First-principles data

| formula | space group | system | functional | DOS within ~0.4 eV of E_F [states/eV per atom] | maximum spin magnetic moment on a single atom [μ_B] | magnitude of the largest atomic orbital magnetic moment [μ_B] |
|---|---|---|---|---|---|---|
| FeMn4 | #87 | P = 8 GPa | r2SCAN+SOC | 0.865 | 2.265 | 0.031 |